B3LYP run on CsNaHgO2 (space group I4mm, tetragonal) finished: calculated VBM–CBM gap = 3.39 eV
DFT-PBEsol run on InAl7N5As2P (space group Pm, monoclinic) finished: Voigt–Reuss–Hill shear modulus = 53.13 GPa, Hill-averaged Young's modulus = 138.3 GPa, maximum zone-centre vibrational frequency of the computational cell = 706.4 cm-1, excess enthalpy over a mechanical mixture of Pm InAl7N5P3 and Pm InAl7N5As3 = 8.289 meV atom⁻¹, ν_VRH = 0.301, estimated Vickers hardness (empirical correlation) = 8.023 GPa
hybrid DFT (HSE06) run on Cu2ZnSiSe2Te2 (space group Fmm2, orthorhombic), +1% uniaxial deformation along [001] finished: volume per atom = 24.2 Å^3/atom
PET-OMat-S (machine-learned potential) run on Mg2Sc2Ir4B (space group I4/mmm, tetragonal) finished: elastic stiffness constant C44 = 35.25 GPa, ν_VRH = 0.324, longitudinal wave speed cL in a polycrystal = 4.546 km s⁻¹, S-wave velocity of the polycrystalline material = 2.319 km s⁻¹, elastic-constant Debye temperature TD = 310.8 K
DFT-PBEsol run on Ta4FeCo (space group I422, tetragonal) finished: volume per atom = 15.1 Å^3/atom
hybrid DFT (HSE06) run on Ba2FeSbO6 (space group Fm-3m, cubic) (remark: not the ground state) finished: formation energy = -2.22 eV atom⁻¹
PET-OMAD-S (machine-learned potential) run on chalcopyrite CuAlS2, -1.5% (110) biaxial strain finished: strain energy Es = 3.754 meV atom⁻¹, mean in-plane stress σ∥ (positive = tensile) = -2.245 GPa
SevenNet-l3i5 (machine-learned potential) run on ordered Sn0.125Ge0.25Si0.625 (space group R3m, rhombohedral) finished: formation energy = 0.09 eV atom⁻¹
LAK run on ordered Hf0.25Zr0.25Ti0.5TaGe (space group Amm2, orthorhombic) (remark: doubtful: it includes the strain energy of another functional's geometry) finished: excess enthalpy over a mechanical mixture of I4mm HfTiTa2Ge2 and I4mm ZrTiTa2Ge2 = 0.297 meV atom⁻¹
PBEsol+DMFT run on ZrMoSe3Te (space group P3m1, trigonal) finished: largest long-lived d-shell local moment in the paramagnetic state = 0.000 Bohr magnetons, largest instantaneous d-shell magnetic moment = 1.794 Bohr magnetons, m*/m_band = 1.002
DFT-PBEsol run on Tl2PdHgBr6 (space group C2/m), on the lattice of Tl2PdHgCl6 (remark: doubtful) finished: εs = 14.4
LC-ωPBE run on Ca2SSe (space group R3m) finished: calculated VBM–CBM gap = 8.00 eV
optB88-vdW run on YTi3 (space group P63/mmc, hexagonal) finished: density of states within about 0.2 eV of the Fermi energy = 1.325 states/eV per atom
PET-OMat-S (machine-learned potential) run on LiAu2Si (space group Fm-3m, cubic) finished: Voigt–Reuss–Hill shear modulus = 19.16 GPa, Hill-averaged Young's modulus = 53.67 GPa, elastic stiffness constant C11 = 98.71 GPa, elastic stiffness constant C12 = 85.79 GPa, elastic stiffness constant C44 = 38.10 GPa, ν_VRH = 0.401
MACE-MPA-0 (machine-learned potential) run on AgInTe2 (space group R3m, rhombohedral) finished: formation energy = -0.27 eV atom⁻¹; vs measured: AgInTe2 (I-42d): formation enthalpy -123 kJ/mol
DFT (LDA) run on Sc3Ga4Si2 (space group P-62m) finished: density of states within about 0.2 eV of the Fermi energy = 0.404 states/eV per atom
WC run on L12 TiPd3 (space group Pm-3m), +1% biaxial strain in the (001) plane finished: lowest optical phonon frequency at Γ (imaginary shown as negative) = 127.5 cm-1
DFT-PBEsol run on Ga2PN (space group P3m1) finished: volume per atom = 15.5 Å^3/atom
BLYP run on ordered K0.5Na0.5NbO3 (space group R3m, rhombohedral) (remark: doubtful: it includes the strain energy of another functional's geometry) finished: formation energy = -2.55 eV atom⁻¹
DFT-PBEsol run on ordered Ge0.25Si0.75 (space group I-42d, tetragonal) finished: lowest optical phonon frequency at Γ (imaginary shown as negative) = 107.3 cm-1
SevenNet-0 (machine-learned potential) run on ordered In0.25Ga0.25Al0.5N (space group R3m, rhombohedral) finished: volume per atom = 12.2 Å^3/atom
HSEsol run on BaInAl2Ge (space group Imm2, orthorhombic) finished: calculated VBM–CBM gap = 0.00 eV
DFT (r2SCAN) run on Cs2KInCl6 (space group R-3, rhombohedral) finished: lattice parameter a = 7.827 Å, unit-cell parameter c = 18.68 Å, ρ_calc = 3.180 g/cm3, mean distance to the closest neighbouring atom = 2.792 Å
PET-MAD-S 1.6+D3(BJ) (machine-learned potential) run on ordered Mg0.25Cd0.25Zn0.5O (space group P-42m, tetragonal) (remark: without LO-TO splitting) finished: maximum zone-center phonon frequency (no LO-TO splitting) = 532 cm-1